amorphous indium tin zinc oxide (In:Sn:Zn = 1:1:1 in atomic ratio) with interstitial hydrogen by DFT-HSE06 (remark: a learned potential made the glass; not checked against measurements; the RPA puts such levels lower in energy; some of its traps are shallow in r2SCAN, and may ionise in a larger cell) => standard deviation over samples of the +1/-1 transition level, between each charge's most stable site 0.21 eV
interstitial H in amorphous In-Sn oxide (In:Sn = 9:1) by DFT-r2SCAN (remark: a learned potential made the glass; not checked against measurements; the RPA puts such levels lower in energy) => between-sample standard deviation of the +1/-1 thermodynamic transition level, with each charge state at its energetically most favorable site and the -1 state restricted to the hydride 0.11 eV